Calculated properties

[GGA-PBEsol] tetragonal H5IrSr2 (I4mm): frequency of the lowest Γ-point optical mode (negative values denote imaginary frequencies) = 112.9 1/cm
[GGA-PBEsol] tetragonal AlGaN4Sc2 (I-4), -1.5% axial strain in the [110] direction: strain-induced change in total energy = 1.151 meV/atom, σ (uniaxial, tension positive) = -2.010 GPa
[HSE06+D3(BJ)] tetragonal INdO (P4/nmm): largest on-site spin moment = 2.835 μ_B
[HSE] cubic Br6CrCs2 (Fm-3m), uniaxial [110] strain of +3%, laterally clamped: magnetic moment per atom = 0.23 μ_B/atom
[LDA] cubic BiRuTi6 (Pm-3), 6 GPa (remark: doubtful: the average over energy may be far from the value at the Fermi level itself, and can even change the other way): density of states within about 0.2 eV of the Fermi energy = 1.393 states/eV per atom
[r²SCAN] GaSnBi (I4mm): cell parameter a = 3.563 Å, c = 12.19 Å, density ρ = 8.532 g/cm^3, avg. NN distance rNN = 3.059 Å, shortest Bi nearest-neighbour distance = 3.145 Å, first-shell Bi bond distance (max.) = 3.587 Å
[rMS-RPBEl] trigonal Al2Cd2Se3Te2 (P-3m1), (0001) in-plane biaxial strain of -3%: calculated band gap Eg = 1.00 eV
[r²SCAN] monoclinic Pb5Se4Te4Zn3 (Cm), lattice fixed to that of Zn3Hg5Se4Te4: avg. NN distance rNN = 2.602 Å, average Pb-site bond length (4 nearest neighbors) = 3.043 Å